Hf2ZrC3 (I4/mmm) by PET-OMat-S (machine-learned potential) -> minimum optical phonon frequency ω_min at the Γ point (imaginary modes negative) 124.7 1/cm
ordered ZnS0.25Se0.25Te0.5 (No. 6) by SevenNet-0 (machine-learned potential) -> minimum optical phonon frequency ω_min at the Γ point (imaginary modes negative) 36.69 1/cm
BeGa2O4 (P21/m), +2.4% biaxial strain in the (001) plane by GFN1-xTB (tight binding) -> minimum optical phonon frequency ω_min at the Γ point (imaginary modes negative) 80.25 1/cm
B2 TiZn (Pm-3m), +1.6% biaxial strain in the (001) plane by PBEsol -> minimum optical phonon frequency ω_min at the Γ point (imaginary modes negative) 229.0 1/cm
tetragonal HfO2 by r2SCAN -> minimum optical phonon frequency ω_min at the Γ point (imaginary modes negative) 57.93 1/cm, average electronic part of the relative permittivity 4.728, static refractive index n(0) averaged over directions 2.174, optical anisotropy Δn (n_e − n_o) -0.111 [expt.: HfO2 (phase not stated): electronic permittivity = 4 (refractive index squared), refractive index = 1.95 (infrared)]
YCoGa5 (No. 123) by r2SCAN -> minimum optical phonon frequency ω_min at the Γ point (imaginary modes negative) 87.73 1/cm
InAgO (No. 93) by MACE-MPA-0 (machine-learned potential) -> minimum optical phonon frequency ω_min at the Γ point (imaginary modes negative) -80.17 1/cm
GaBSb2 (No. 160) by LDA -> minimum optical phonon frequency ω_min at the Γ point (imaginary modes negative) 59.48 1/cm
NaNbS2 (No. 194), (10-10) biaxial strain, ε = -1.2% by PET-MAD-S 1.6 (machine-learned potential) -> minimum optical phonon frequency ω_min at the Γ point (imaginary modes negative) 56.60 1/cm
CuIn2 (No. 225) by PBEsol -> minimum optical phonon frequency ω_min at the Γ point (imaginary modes negative) 124.7 1/cm
PbSnSe2 (No. 166), using the PbSnS2 cell parameters by PBE -> minimum optical phonon frequency ω_min at the Γ point (imaginary modes negative) 73.24 1/cm
NiSnI6 (No. 146) by LDA -> minimum optical phonon frequency ω_min at the Γ point (imaginary modes negative) 51.50 1/cm